## AlN(10-10)/MgAl2C2(10-11) junction
r²SCAN+rVV10 with HSE06 band edges results
valence-band offset (AlN minus MgAl2C2): -2.77 eV
conduction-band offset (AlN minus MgAl2C2): 0.345 eV

## NaCl(100)/TmNiSb(100) junction
r²SCAN+rVV10 with HSE06 band edges results
remark: 4f levels left out
valence-band offset (NaCl minus TmNiSb): -5.14 eV
conduction-band offset (NaCl minus TmNiSb): 1.17 eV

## Fm-3m MgO(100) on F-43m HfPdSn(100)
r²SCAN+rVV10 with HSE06 band edges results
valence-band offset (MgO minus HfPdSn): -2.89 eV
conduction-band offset (MgO minus HfPdSn): 3.22 eV

## Fm-3m NaBr(100) on R-3m Bi2Se3(0001)
r²SCAN+rVV10 with HSE06 band edges results
valence-band offset (NaBr minus Bi2Se3): -1.04 eV
conduction-band offset (NaBr minus Bi2Se3): 4.08 eV

## TiO2(110) [P4_2/mnm]/Te2O5(001) junction, coincidence cell 2
r²SCAN+rVV10 with HSE06 band edges results
valence-band offset (TiO2 minus Te2O5): 0.521 eV
conduction-band offset (TiO2 minus Te2O5): 0.561 eV

## I-42m Ag2ZnSnS4(103) on R3m KBrO3(11-20)
r²SCAN+rVV10 with HSE06 band edges results
valence-band offset (Ag2ZnSnS4 minus KBrO3): 2.46 eV
conduction-band offset (Ag2ZnSnS4 minus KBrO3): -1.00 eV

## Fm-3m CaTe(100) on F-43m CdTe(110)
r²SCAN+rVV10 with HSE06 band edges results
valence-band offset (CaTe minus CdTe): -0.0451 eV
conduction-band offset (CaTe minus CdTe): 0.688 eV

## P21/c ZrO2(11-1) on F-43m CdTe(100)
r²SCAN+rVV10 with HSE06 band edges results
valence-band offset (ZrO2 minus CdTe): -3.28 eV
conduction-band offset (ZrO2 minus CdTe): 0.628 eV

## TiO2(101) [I4_1/amd]/Ta3N5(001) junction
r²SCAN+rVV10 with HSE06 band edges results
valence-band offset (TiO2 minus Ta3N5): -1.58 eV
conduction-band offset (TiO2 minus Ta3N5): -0.222 eV

## MgO(100)/RuSe2(100) junction
r²SCAN+rVV10 with HSE06 band edges results
valence-band offset (MgO minus RuSe2): -0.719 eV
conduction-band offset (MgO minus RuSe2): 4.75 eV

## Fm-3m PbTe(100) on F-43m BeSe(100)
r²SCAN+rVV10 with HSE06 band edges results
valence-band offset (PbTe minus BeSe): 0.199 eV
conduction-band offset (PbTe minus BeSe): -2.75 eV

## SrS(100)/NbRuSb(110) junction, coincidence cell 2
r²SCAN+rVV10 with HSE06 band edges results
valence-band offset (SrS minus NbRuSb): -1.94 eV
conduction-band offset (SrS minus NbRuSb): 0.481 eV

## RbHoO2(10-14)/orthorhombic CsPbBr3(010) junction
r²SCAN+rVV10 with HSE06 band edges results
remark: 4f levels left out
valence-band offset (RbHoO2 minus CsPbBr3): -0.854 eV
conduction-band offset (RbHoO2 minus CsPbBr3): 2.54 eV

## MgO(100)/Sc2O2S(0001) junction
r²SCAN+rVV10 with HSE06 band edges results
valence-band offset (MgO minus Sc2O2S): -1.20 eV
conduction-band offset (MgO minus Sc2O2S): 2.25 eV

## NaF(100)/LuNbO4(010) junction
r²SCAN+rVV10 with HSE06 band edges results
valence-band offset (NaF minus LuNbO4): -2.22 eV
conduction-band offset (NaF minus LuNbO4): 1.41 eV

## SnS2(0001)/SnF3(100) junction, coincidence cell 2
r²SCAN+rVV10 with HSE06 band edges results
valence-band offset (SnS2 minus SnF3): 0.781 eV
conduction-band offset (SnS2 minus SnF3): -0.907 eV

## P63/mmc BN(0001) on Pnma MgB4(100)
r²SCAN+rVV10 with HSE06 band edges results
valence-band offset (BN minus MgB4): -4.28 eV
conduction-band offset (BN minus MgB4): 0.560 eV

## CaCN2(01-12)/InSb(110) junction
r²SCAN+rVV10 with HSE06 band edges results
valence-band offset (CaCN2 minus InSb): -1.54 eV
conduction-band offset (CaCN2 minus InSb): 3.22 eV

## MgF2(110)/LuPO4(100) junction
r²SCAN+rVV10 with HSE06 band edges results
valence-band offset (MgF2 minus LuPO4): -1.97 eV
conduction-band offset (MgF2 minus LuPO4): -0.628 eV

## Fm-3m NaCl(100) on P4/nmm LaSF(001), fit 2
r²SCAN+rVV10 with HSE06 band edges results
valence-band offset (NaCl minus LaSF): -0.971 eV
conduction-band offset (NaCl minus LaSF): 3.36 eV

## Ia-3 In2O3(110) on F-43m BeSe(110)
r²SCAN+rVV10 with HSE06 band edges results
valence-band offset (In2O3 minus BeSe): -2.42 eV
conduction-band offset (In2O3 minus BeSe): -3.15 eV

## ErNiSb(110)/ZnSiAs2(110) junction
r²SCAN+rVV10 with HSE06 band edges results
remark: 4f levels left out
valence-band offset (ErNiSb minus ZnSiAs2): 0.337 eV
conduction-band offset (ErNiSb minus ZnSiAs2): -0.959 eV

## R-3m Ge4As2Te7(0001) on R-3m MgB9N(10-11)
r²SCAN+rVV10 with HSE06 band edges results
valence-band offset (Ge4As2Te7 minus MgB9N): 0.944 eV

## LiCl(100)/SrCO3(101) junction
r²SCAN+rVV10 with HSE06 band edges results
valence-band offset (LiCl minus SrCO3): -0.318 eV
conduction-band offset (LiCl minus SrCO3): 1.17 eV